Computed values

formula  symmetry  method  magnetocrystalline anisotropy field from self-consistent r2SCAN calculations [T]  dimensionless magnetic hardness calculated self-consistently with r²SCAN  upper bound on the magnetic energy product calculated self-consistently with r²SCAN [kJ/m³]  r²SCAN-calculated μ_0M_s [T]
Mn-Rh-Ir compound Mn5RhIr2  Cmmm, No. 65  r²SCAN  40.2  6.73  39  0.44